tetragonal NSbTh [P4/nmm] (compare: mixture) was studied in BEEF-vdW against the same mixture, where its BEEF-vdW decomposition energy ΔE_d (compound minus competing-phase mixture) equals -5 meV/atom.

rhombohedral AgBrCuI [R3m] was studied in r2SCAN+rVV10, where its ρ_calc equals 6.15 g/cm^3, its energy above the convex hull of competing phases equals 28 meV/atom and its E_coh equals 2.85 eV/atom.

cubic HfIrO6Rb2 [Fm-3m] was studied in r²SCAN, where its largest site-resolved magnetic moment equals 0.97 μ_B, its spontaneous magnetization equals 0.00 T, its magnitude of the spin polarisation P at the Fermi energy equals 0.0 % and its ferromagnetic stabilization energy relative to the lowest competing magnetic order equals -130.7 meV per magnetic atom.

monoclinic CrFO3V [P21] was studied in r2SCAN+U, where its formation energy equals -2.6 eV/atom.

Within r2SCAN+rVV10, trigonal Bi4CdTe7 [P-3m1] is found to have a net spin moment of 0.0 μ_B/atom.

Within r²SCAN, cubic HfPd [Pm-3m] is found to have a mean atomic volume of 18 Å³/atom.

As measured, Al (Fm-3m) has a bulk modulus of 70 GPa. fcc Al was studied in r²SCAN, where its compression modulus equals 94 GPa.

LaMg3N3 [P-31m] was studied in r²SCAN, where its formation energy equals -0.9 eV/atom.

Within r2SCAN+rVV10, UMnPO [P4/nmm] is found to have a ρ_calc of 9.17 g/cm^3, an energy above the convex hull of competing phases of -35 meV/atom, an E_coh of 5.93 eV/atom and a DOS(E_F) of 0.25 per eV per atom.

ScZrB4 [P6/mmm] was studied in r²SCAN, where its ρ_calc equals 4.88 g/cm^3, its energy above the convex hull of competing phases equals 8 meV/atom, its E_coh equals 6.73 eV/atom and its DOS(E_F) equals 0.23 per eV per atom.

Within r²SCAN, hexagonal LaPtSb [P63/mmc] is found to have an energy release (−ΔE) on reactive uptake of N2 of 0.65 eV per molecule and a relative mass taken up as N2 in the first step of 3.1 %.

orthorhombic CoK2Se2 [Immm] was studied in GGA-PBEsol (remark: the magnetic order is undecided), where its net spin moment equals 0.2 μ_B/atom.

Within r²SCAN, rhombohedral NiPt2Y [R-3m] is found to have a ρ_calc of 13.14 g/cm^3, an energy above the convex hull of competing phases of 42 meV/atom, an E_coh of 5.90 eV/atom and a DOS(E_F) of 0.65 per eV per atom.

Within r2SCAN+U, trigonal BiMnO6Ta [P-31c] is found to have a ρ_calc of 7.92 g/cm^3.

Within PBE0, MgMn(HF2)2F2 [P4/mnc] is found to have a calculated minimum direct band gap of 6.36 eV and a ρ_calc of 2.66 g/cm^3.

Within HSEsol, cubic Se4TaTl3 [I-43m] is found to have a calculated minimum direct band gap of 2.70 eV, a ρ_calc of 7.64 g/cm^3 and an energy above the convex hull of competing phases of -27 meV/atom.

GdH2 [Fm-3m] was studied in r²SCAN, where its compression modulus equals 81 GPa.

Within r2SCAN+U, LiCdVF6 [P-31c] is found to have a ρ_calc of 4.34 g/cm^3 and an energy above the convex hull of competing phases of 1 meV/atom.

Within r²SCAN, Cs3ICl2 [P4/mmm] is found to have a r2SCAN electronic dielectric constant of 2.95.

Ba3N2 [R-3c] was studied in r²SCAN, where its mean atomic volume equals 26 Å³/atom.

tetragonal Co3P4Y2 [P-4m2] was studied in r²SCAN, where its formation energy equals -1.1 eV/atom.

Ca(OH)Cl·5H2O [C2] was studied in r2SCAN+D3, where its ρ_calc equals 2.00 g/cm^3.

Within GGA-PBEsol, hexagonal N3Sr3Tc [P63/m] is found to have a formation energy of -0.7 eV/atom.

orthorhombic LaS3U [Pnma] was studied in r²SCAN, where its calculated electronic band gap equals 0.0 eV.

triclinic I2NiSe6 [P-1] was studied in HSE, where its calculated electronic band gap equals 1.6 eV.

Within r2SCAN+rVV10, monoclinic CuHO5STl [P21/m] is found to have a ρ_calc of 5.61 g/cm^3, an energy above the convex hull of competing phases of -4 meV/atom and an E_coh of 4.16 eV/atom.

In the lab, AlNaO6Si2 (jadeite, C2/c) shows a formation enthalpy of -3032.8 kJ/mol (298 K). monoclinic AlNaO6Si2 [P2] was studied in r²SCAN, where its formation energy equals -3.0 eV/atom.

NaYRh4B4 [F222] was studied in r²SCAN, where its ρ_calc equals 6.69 g/cm^3, its energy above the convex hull of competing phases equals -4 meV/atom, its E_coh equals 5.77 eV/atom and its DOS(E_F) equals 0.17 per eV per atom.

Within GGA-PBE, CsLi4Cl5 [Cmmm] is found to have a net spin moment of 0.0 μ_B/atom.

tetragonal Nb4PRh [I422] was studied in r²SCAN, where its ρ_calc equals 8.51 g/cm^3, its energy above the convex hull of competing phases equals 67 meV/atom, its E_coh equals 6.34 eV/atom and its DOS(E_F) equals 0.55 per eV per atom.

Within r2SCAN+U, monoclinic BFeKO4 [C2] is found to have a largest site-resolved magnetic moment of 3.75 μ_B, a spontaneous magnetization of 0.00 T and a ferromagnetic stabilization energy relative to the lowest competing magnetic order of -27 meV per magnetic atom.

Within GGA-PBE, hexagonal CPTi2 [P63/mmc] is found to have a ρ_calc of 4.56 g/cm^3, an energy above the convex hull of competing phases of 4 meV/atom, an E_coh of 6.49 eV/atom and a DOS(E_F) of 0.68 per eV per atom.